Calculations on the (11-20) trigonal WMoC surface (P3m1, trigonal) (7.6 Å thick) with PBE (remark: doubtful: it includes the strain energy of another functional's geometry) yield a surface energy per unit area of 3.16 J/m^2. With PBE, we obtain for the (110) surface of pyrite-type ZnSe2 (Pa-3) (4.5 Å film) a surface energy per unit area of 0.20 J/m^2. Experiment gives SiO2 (phase not stated) a mean surface energy of 0.287 J/m² (surface free energy in vacuo). Calculations on the (010) surface of SiO2 (Cc) (13.2 Å film) with LDA (remark: doubtful: it includes the strain energy of another functional's geometry) yield a surface energy per unit area of 1.91 J/m^2. With r2SCAN, we obtain for the (010) orthorhombic HfTiSi4 surface (Amm2, orthorhombic) (7.2 Å thick) (remark: doubtful: it includes the strain energy of another functional's geometry) a surface energy per unit area of 2.03 J/m^2. Calculations on the (11-20) rhombohedral Ba2HF3 surface (R3m, rhombohedral) (6.6 Å thick) with PET-MAD-S 1.6 (machine-learned potential) yield a surface energy per unit area of 0.52 J/m^2. With PBEsol, we obtain for the (001) cubic MgAl surface (Fd-3m, cubic) (6.4 Å thick) a surface energy per unit area of 0.91 J/m^2. With LDA, we obtain for the (11-20) rhombohedral dicalcium nitride surface (R-3m, rhombohedral) (8.9 Å thick) (remark: doubtful: it includes the strain energy of another functional's geometry) a surface energy per unit area of 0.96 J/m^2. With SevenNet-0 (machine-learned potential), we obtain for the (100) tetragonal SnSiO4 surface (P-421m, tetragonal) (6.8 Å thick) a surface energy per unit area of 0.75 J/m^2. With PBE, we obtain for the (100) monoclinic HfTiGeSi3 surface (C2, monoclinic) (4.3 Å thick) (remark: doubtful: it includes the strain energy of another functional's geometry) a surface energy per unit area of 1.46 J/m^2. Calculations on the (010) orthorhombic Ga2AlAs3 surface (Imm2, orthorhombic) (18.1 Å thick) with LDA (remark: doubtful: it includes the strain energy of another functional's geometry) yield a surface energy per unit area of 0.80 J/m^2. Calculations on the (001) orthorhombic Ta2NbC3 surface (Immm, orthorhombic) (18.9 Å thick) with PET-OMat-S (machine-learned potential) yield a surface energy per unit area of 2.91 J/m^2. Calculations on the (100) tetragonal KZn2Ga2 surface (P4/nmm, tetragonal) (6.7 Å thick) with SevenNet-l3i5 (machine-learned potential) yield a surface energy per unit area of 0.35 J/m^2.